Computed values

Crystal & Space group & Functional & Remark & Result \\
\hline
Ca8Y & I4/mmm & DFT-r2SCAN & - & net magnetic moment 0.00 μB per atom \\
KCrAlH6 & P-6m2 & DFT-r2SCAN & - & Neel temperature 135 K; mean field temperature 164 K; Curie Weiss temperature 136 K; magnon bandwidth 50 meV; fastest magnon speed 8.8 km/s; slowest magnon speed 3.0 km/s \\
TiNiSi-type LaPtSn & - & DFT-r2SCAN & - & elastic constant (C44) 45.7 GPa; elastic constant (C55) 33.4 GPa; elastic constant (C66) 36.8 GPa \\
CrMnAs & F-43m & DFT-r2SCAN & may be wrong, to judge by measurements & mean spins with what they induce (Cr) 3.53 μB; mean spins with what they induce (Mn) 3.46 μB \\